First-principles data

Calculations on N on O's site next to interstitial H in hexagonal La2O3 in P-3m1 (charge -1, spin 1/2, on the O site with 6 La at a mean 2.73 Å, about C3v symmetry, nucleus: La with 7 O at 2.36 to 2.82 Å, 4.23 Å from the atom with the most spin, mean of 3 alike) with HSE06 (remark: hardly checked against measurements for such a metal; this charge is never the stable one; the orbital term is left out, and may be large; the isotropic part lacks core polarization) yield a principal ¹³⁹La hyperfine value (smallest in size) of -5.43 MHz, a principal ¹³⁹La hyperfine value (middle in size) of -11.2 MHz and a principal ¹³⁹La hyperfine value (largest in size) of -12.4 MHz.